formula, space group, case, method, result
Ga₄Sb₃As, P-43m, -, DFT (LDA), ΔH_f -0.18 eV atom⁻¹
Lu2Sc2Si3, P-6m2, at 6 GPa, DFT-PBEsol, mean atomic volume 22.7 Å³/atom